Calculated properties

ordered Hf₀.₅Zr₀.₅O₂ in Pc, Oᵢ center, net spin 0 μB at charge +2 and 1 μB at charge +1, in a metastable form at charge +1 by DD-r2SCAN (remark: one charge is never the lowest (negative U); the carrier changes its orbital on the way; from an extrapolated curve; such barriers missed their lab check, and real ones can be far lower) -> Marcus capture barrier (electron capture at charge +2) 0.13 eV
GaN, nearest-neighbor Be_Ga–V_Ga pair, net spin 2 μB at charge +2 and 1 μB at charge +1 by HISS (remark: the same atoms are lower as another defect; such barriers missed their lab check, and real ones can be far lower) -> Marcus capture barrier (electron capture at charge +2) 1.65 eV, classical capture barrier from the configuration-coordinate curves (hole capture at charge +1) 0.03 eV, Marcus capture barrier (hole capture at charge +1) 0.03 eV
AlN, nearest-neighbor Ca_Al–V_Al pair, net spin 1 μB at charge -1 and 2 μB at charge -2, in a metastable form at charge -2 by DFT (r2SCAN) (remark: the spin is unsure; a lower electronic state was found; the pair isn't bound at some charges; such barriers missed their lab check, and real ones can be far lower) -> Marcus capture barrier (electron capture at charge -1) 0.00 eV, Marcus capture barrier (hole capture at charge -2) 1.17 eV
monoclinic ZrO₂, Cl_O center, on the O site with 3 Zr neighbours at a mean 2.09 Å, net spin 0 μB at charge +3 and 1 μB at charge +2, in a metastable form at charge +2 by DFT (r2SCAN) (remark: it has rearranged away from the named sites; the same atoms are lower as another defect; one charge is never the lowest (negative U); one vibration describes it poorly; one charge would lose its carrier to a band; the host also self-traps holes; from an extrapolated curve; such barriers missed their lab check, and real ones can be far lower) -> Marcus capture barrier (hole capture at charge +2) 0.69 eV
diamond (C), O_C center, net spin 1 μB at charge +1 and 0 μB at charge 0 by hybrid DFT (HSE06) (remark: the spin is unsure; may be a broken-symmetry spin state; the carrier changes its orbital on the way; such barriers missed their lab check, and real ones can be far lower) -> Marcus capture barrier (electron capture at charge +1) 1.71 eV
α-quartz SiO₂ in P3₂21, nearest-neighbor Al_Si–Fᵢ pair, net spin 1 μB at charge -1 and 0 μB at charge -2 by DD-r2SCAN (remark: it has rearranged away from the named sites; the pair isn't bound at some charges; one vibration describes it poorly; such barriers missed their lab check, and real ones can be far lower) -> Marcus capture barrier (electron capture at charge -1) 1.38 eV, Marcus capture barrier (hole capture at charge -2) 1.37 eV
tetragonal SrTiO₃, Ir_Ti center, net spin 2 μB at charge +1 and 1 μB at charge 0 by HISS (remark: depends on the cell's size; may include a distortion of the host itself; such barriers missed their lab check, and real ones can be far lower) -> Marcus capture barrier (electron capture at charge +1) 0.31 eV, Marcus capture barrier (hole capture at charge 0) 0.25 eV
hafnon (HfSiO₄), Ti_Hf center, net spin 1 μB at charge -1 and 2 μB at charge -2 by HISS (remark: the carrier changes its orbital on the way; such barriers missed their lab check, and real ones can be far lower) -> Marcus capture barrier (electron capture at charge -1) 0.00 eV
anatase (TiO₂), vanadium substituting for Ti, net spin 1 μB at charge 0 and 2 μB at charge -1 by HISS (remark: the carrier changes its orbital on the way; such barriers missed their lab check, and real ones can be far lower) -> Marcus capture barrier (electron capture at charge 0) 0.01 eV
hexagonal La₂O₃ in P3̄m1, Ge_La center, net spin 1 μB at charge 0 and 0 μB at charge -1, in a metastable form at charge -1 by DFT (r2SCAN) (remark: one charge is never the lowest (negative U); such barriers missed their lab check, and real ones can be far lower) -> Marcus capture barrier (electron capture at charge 0) 0.03 eV
4H-SiC, nearest-neighbor Cl_C–V_Si pair, on the hexagonal site of C and the quasi-cubic site of Si, net spin 2 μB at charge +1 and 1 μB at charge 0 by HISS (remark: the spin is unsure; such barriers missed their lab check, and real ones can be far lower) -> Marcus capture barrier (electron capture at charge +1) 1.14 eV, Marcus capture barrier (hole capture at charge 0) 1.15 eV
beta-Ga2O3 in C2/m, S on O's site next to a vacancy of Ga, on the Ga site with 4 O neighbours at a mean 1.84 Å and the O site with 3 Ga neighbours at a mean 1.87 Å, net spin 0 μB at charge +3 and 1 μB at charge +2 by hybrid DFT (HSE06) (remark: it has rearranged away from the named sites; the same atoms are lower as another defect; one charge is never the lowest (negative U); one vibration describes it poorly; the host also self-traps holes; from an extrapolated curve; such barriers missed their lab check, and real ones can be far lower) -> Marcus capture barrier (hole capture at charge +2) 0.44 eV
GaAs, F_As center, net spin 0 μB at charge +2 and 1 μB at charge +1 by hybrid DFT (HSE06) (remark: one charge is never the lowest (negative U); such barriers missed their lab check, and real ones can be far lower) -> Marcus capture barrier (hole capture at charge +1) 0.06 eV
InGaZnO4 in P2/m, N on O's site next to a vacancy of Zn, with its cations ordered, on the O site with 2 Ga + 2 Zn neighbours at a mean 1.99 Å, net spin 1 μB at charge +2 and 2 μB at charge +1, in a metastable form at charge +2 by DD-r2SCAN (remark: the same atoms are lower as another defect; the carrier changes its orbital on the way; such barriers missed their lab check, and real ones can be far lower) -> Marcus capture barrier (electron capture at charge +2) 0.05 eV, Marcus capture barrier (hole capture at charge +1) 0.00 eV
monoclinic HfO₂, nearest-neighbor Sc_Hf–Cuᵢ pair, net spin 1 μB at charge +1 and 0 μB at charge 0 by DD-r2SCAN (remark: the host also self-traps holes; such barriers missed their lab check, and real ones can be far lower) -> Marcus capture barrier (hole capture at charge 0) 0.55 eV
alpha-Al₂O₃, nearest-neighbor Zn_Al–Hᵢ pair, net spin 0 μB at charge 0 and 1 μB at charge -1, in a metastable form at charge 0 by DFT (r2SCAN) (remark: one charge is never the lowest (negative U); other motions may carry the capture; one vibration describes it poorly; from an extrapolated curve; such barriers missed their lab check, and real ones can be far lower) -> Marcus capture barrier (hole capture at charge -1) 0.22 eV
Si, nearest-neighbor Bi_Si–C_Si pair, net spin 1 μB at charge 0 and 0 μB at charge -1 by DD-r2SCAN (remark: such barriers missed their lab check, and real ones can be far lower) -> Marcus capture barrier (electron capture at charge 0) 0.00 eV, Marcus capture barrier (hole capture at charge -1) 1.39 eV
β-Si₃N₄, nearest-neighbor O_N–V_N pair, on the N site with 3 Si neighbours at a mean 1.73 Å and the N site with 3 Si neighbours at a mean 1.74 Å, net spin 0 μB at charge 0 and 1 μB at charge -1, in a metastable form at charge -1 by HISS (remark: such barriers missed their lab check, and real ones can be far lower) -> Marcus capture barrier (electron capture at charge 0) 0.05 eV
ZnTe in F-43m, interstitial H, net spin 1 μB at charge 0 and 0 μB at charge -1 by hybrid DFT (HSE06) (remark: one charge is never the lowest (negative U); one vibration describes it poorly; from an extrapolated curve; such barriers missed their lab check, and real ones can be far lower) -> Marcus capture barrier (electron capture at charge 0) 0.01 eV, classical capture barrier from the configuration-coordinate curves (hole capture at charge -1) 0.09 eV, Marcus capture barrier (hole capture at charge -1) 0.09 eV
zinc-blende Si₀.₅Ge₀.₅, nearest-neighbor V_Si–Hᵢ pair, an ordered alloy, net spin 2 μB at charge -1 and 1 μB at charge -2 by hybrid DFT (HSE06) (remark: the spin is unsure; such barriers missed their lab check, and real ones can be far lower) -> Marcus capture barrier (electron capture at charge -1) 0.01 eV, Marcus capture barrier (hole capture at charge -2) 0.77 eV
BN in F-43m, Co on B's site, net spin 1 μB at charge +1 and 2 μB at charge 0 by DFT (r2SCAN) (remark: the carrier changes its orbital on the way; such barriers missed their lab check, and real ones can be far lower) -> Marcus capture barrier (hole capture at charge 0) 0.13 eV
GaP, Re_Ga center, net spin 0 μB at charge 0 and 1 μB at charge -1 by DFT (r2SCAN) (remark: such barriers missed their lab check, and real ones can be far lower) -> Marcus capture barrier (electron capture at charge 0) 0.05 eV
zinc-blende AlAs in F-43m, Al on As's site, net spin 0 μB at charge +4 and 1 μB at charge +3 by hybrid DFT (HSE06) (remark: one charge is never the lowest (negative U); such barriers missed their lab check, and real ones can be far lower) -> Marcus capture barrier (electron capture at charge +4) 0.99 eV, classical capture barrier from the configuration-coordinate curves (hole capture at charge +3) 0.05 eV, Marcus capture barrier (hole capture at charge +3) 0.05 eV
zinc-blende ZnS in F4̄3m, V_S center, net spin 0 μB at charge 0 and 1 μB at charge -1 by hybrid DFT (HSE06) (remark: from an extrapolated curve; such barriers missed their lab check, and real ones can be far lower) -> Marcus capture barrier (electron capture at charge 0) 0.08 eV, Marcus capture barrier (hole capture at charge -1) 1.75 eV